First-principles data

According to r2SCAN meta-GGA, ordered K2.5Li0.5Sb [R-3m] has a cell parameter a of 5.988 Å, a unit-cell edge length c of 29.27 Å, a ρ_calc of 2.444 g/cm3, a mean NN distance of 3.250 Å and a minimum distance between any two atoms of 2.630 Å.
According to r2SCAN+D3(BJ), MoSCl3 [P-1] has a cell parameter a of 6.407 Å, a cell parameter along the b axis of 8.780 Å and a unit-cell edge length c of 9.590 Å.
At the r2SCAN meta-GGA level, BaBi5 [Immm] shows a cell parameter a of 4.969 Å, a cell parameter along the b axis of 7.222 Å, a unit-cell edge length c of 11.80 Å, a ρ_calc of 9.274 g/cm3, a mean NN distance of 3.227 Å and a minimum distance between any two atoms of 3.061 Å.
At the r2SCAN+rVV10 level, a vanadium-for-Ge substitution in Ge2As2Te5 [P-3m1] (1 out of 8) shows a cell parameter a of 4.102 Å, a unit-cell edge length c of 16.82 Å, a mean distance between the dopant and its 6 nearest neighbours of 2.832 Å and a ΔV/V (per-atom volumes) of -0.636 %.
At the r2SCAN meta-GGA level, Ir3Ni4 [I4/mmm] shows a cell parameter a of 2.670 Å and a unit-cell edge length c of 23.86 Å.
At the r2SCAN meta-GGA level, an ultrathin sheet of MoReS4 shows a cell parameter a of 3.110 Å, a cell parameter along the b axis of 11.38 Å and a thickness t measured between outermost atomic centres of 3.197 Å.
At the r2SCAN+D3(BJ) level, CdHg2S2Se [C2] shows a cell parameter a of 7.010 Å, a cell parameter along the b axis of 4.286 Å and a unit-cell edge length c of 9.722 Å.
According to DFT (PBEsol), LaMnNP [P4/nmm] has a cell parameter a of 3.766 Å and a unit-cell edge length c of 8.178 Å.